Calculated properties

| Formula | Space group | Case | Method | Average electron effective mass [m_e] |
|---|---|---|---|---|
| AlGaSnO5 | P2/m | - | LAK | 0.31 |
| 3R delafossite CuYO2 | - | shear strain of +4.5% between the [0001] and [1-100] directions | DFT (PBEsol) | 0.66 |